Simulation summary

When interstitial Cr adjacent to an In substitutional (Cr_i–In_Si) in Si (charge +1, spin 2, about Cs symmetry, nucleus: Si with 4 Si at 2.32 to 2.36 Å, 4.84 Å from the atom with the most spin, mean of 2 alike) is calculated with HSE06 (remark: the isotropic part lacks core polarization), the eigenvalue of A(²⁹Si) closest to zero is -4.69 MHz, the intermediate-magnitude principal value of the ²⁹Si hyperfine tensor is -4.80 MHz and the silicon-29 hyperfine interaction along the principal axis of strongest coupling is -5.27 MHz.
We ran HSE06 on a Cr substitutional on Si (CrSi) in Si2N2O (space group Cmc2_1, #36) (charge -1, spin 3/2, about C1 symmetry, nucleus: Si with 1 O at 1.63 Å and 3 N at 1.67 to 1.74 Å, 3.06 Å from the atom with the most spin) (remark: the isotropic part lacks core polarization) and found that its eigenvalue of A(²⁹Si) closest to zero is -6.57 MHz, its intermediate-magnitude principal value of the ²⁹Si hyperfine tensor is -6.85 MHz and its silicon-29 hyperfine interaction along the principal axis of strongest coupling is -9.08 MHz.
When W on Si's site in 3C-SiC (space group F-43m) (3C polytype, charge +1, spin 1/2, about D2d symmetry, nucleus: Si with 4 C at 1.87 to 1.90 Å, 3.13 Å from the atom with the most spin, mean of 8 alike) is calculated with HSE06 (remark: the isotropic part lacks core polarization), the eigenvalue of A(²⁹Si) closest to zero is -41.8 MHz, the intermediate-magnitude principal value of the ²⁹Si hyperfine tensor is -42.1 MHz and the silicon-29 hyperfine interaction along the principal axis of strongest coupling is -50.9 MHz.